Simulation summary

We ran r²SCAN on AuGeNbO$_{5}$ [No. 8] and found that its magnetic moment per atom is 0.00 μB per atom. When Sc$_{2}$Te$_{2}$Se [No. 12] is calculated with r2SCAN+rVV10, the V/N is 27.7 Å^3/atom. When TiN$_{2}$O$_{6}$ [No. 1] is calculated with r2SCAN+U+rVV10, the crystallographic density D$_{x}$ is 2.37 g/cm³ and the energy above the convex hull of competing phases is 33 meV atom⁻¹. When Mn$_{2}$SiO$_{5}$ [No. 15] is calculated with r2SCAN+U, the magnetic moment per atom is 0.00 μB per atom.